formula; space group; functional; remark; energy of mixing from WCo3 and WPt3 in the P63/mmc structure [meV/atom]
CoPt5W2; Amm2, #38; DFT-r2SCAN; doubtful: a missing or small moment may come from starting with too little spin, or none; 27.74
Co2PtW; Cmcm, #63; DFT-r2SCAN; doubtful: a missing or small moment may come from starting with too little spin, or none; -11.00